Simulation summary

DFT-PBEsol run on Ge3 La2 Pd1 Rh2 (Amm2), in the La2Rh2PdSi3 lattice finished: electronic DOS in a window of about ±0.2 eV centered on the Fermi energy = 0.471 states/eV per atom
DFT (LDA) run on Ba1 Cu2 P2 (I4/mmm) finished: electronic DOS in a window of about ±0.2 eV centered on the Fermi energy = 0.497 states/eV per atom
DFT-PBEsol run on Sc3 Sn1 (Pm-3m) finished: electronic DOS in a window of about ±0.2 eV centered on the Fermi energy = 1.986 states/eV per atom, mean Fermi velocity ⟨v_F⟩ = 1.780 10⁵ m/s, polycrystalline shear modulus in the Voigt-Reuss-Hill approximation = 33.16 GPa, isotropic Young's modulus in the Voigt–Reuss–Hill (VRH) scheme = 85.94 GPa, elastic constant C11 = 99.71 GPa, elastic constant C12 = 55.39 GPa
WC run on Ca2MgNi4Al3 (P-4m2) finished: electronic DOS in a window of about ±0.2 eV centered on the Fermi energy = 0.574 states/eV per atom
DFT-PBEsol run on Fe6 Ge1 Mn1 (P-6m2), uniaxially strained by +3.6% along [11-20] (remark: doubtful: the cells may differ in a second way, such as a distortion that only some of them made, so their differences needn't come from the stated change) finished: electronic DOS in a window of about ±0.2 eV centered on the Fermi energy = 1.040 states/eV per atom
DFT-r2SCAN run on Cu2 In2 Pd3 (R-3m), (0001) biaxial strain, ε_∥ = +1%, ε_⊥ = 0 finished: electronic DOS in a window of about ±0.2 eV centered on the Fermi energy = 0.345 states/eV per atom, total energy per atom referenced to zero strain = 2.910 meV/atom, avg. in-plane stress (+ = tension) = 2.869 GPa
rMS-RPBEl run on CoNiAgCu (Pmm2) finished: electronic DOS in a window of about ±0.2 eV centered on the Fermi energy = 0.689 states/eV per atom, mean Fermi velocity ⟨v_F⟩ = 3.926 10⁵ m/s, DOS spin polarization near E_F = -53.84 %, highest spin magnetic moment among all atomic sites = 1.969 μB
DFT-r2SCAN run on C3 P2 Ta5 (R-3m) finished: electronic DOS in a window of about ±0.2 eV centered on the Fermi energy = 0.254 states/eV per atom
DFT-r2SCAN run on MoCo4Pt (F-43m), +3% biaxial strain in the (001) plane (remark: doubtful) finished: electronic DOS in a window of about ±0.2 eV centered on the Fermi energy = 1.046 states/eV per atom, DOS spin polarization near E_F = -44.56 %, highest spin magnetic moment among all atomic sites = 1.933 μB, orbital magnetic moment μ_L of the most magnetic species = 0.067 μB, total energy per atom referenced to zero strain = 20.84 meV/atom, avg. in-plane stress (+ = tension) = 9.262 GPa
DFT-PBEsol run on Fe2Rh5Pt (I4/mmm), -1.5% biaxial strain in the (001) plane finished: electronic DOS in a window of about ±0.2 eV centered on the Fermi energy = 0.968 states/eV per atom, DOS spin polarization near E_F = 24.67 %, highest spin magnetic moment among all atomic sites = 2.950 μB, total energy per atom referenced to zero strain = 7.112 meV/atom, avg. in-plane stress (+ = tension) = -5.852 GPa
DFT (LDA) run on Fe6 Si1 Sn1 (P4/mmm), without spin polarization finished: electronic DOS in a window of about ±0.2 eV centered on the Fermi energy = 1.970 states/eV per atom
DFT-r2SCAN run on Ni2 Y1 Zn1 (Pmma), +3.6% shear, axes [100] and [001] finished: electronic DOS in a window of about ±0.2 eV centered on the Fermi energy = 0.670 states/eV per atom, total energy per atom referenced to zero strain = 1.231 meV/atom, τ = 0.815 GPa